Co₁₅Fe₂La₂ (R3̄m)
functional: r²SCAN
magnetisation μ0M: 1.41 T
spin polarization P at the Fermi energy: -58 %

FeBa₂O₄ (P2₁/c)
functional: r2SCAN+U
B/G: 2.15
longitudinal sound velocity vL: 4.39 km/s
transverse sound velocity: 2.35 km/s
average sound velocity: 2.62 km/s
Debye temperature: 304 K
theoretical minimum κL: 0.76 W/(m K)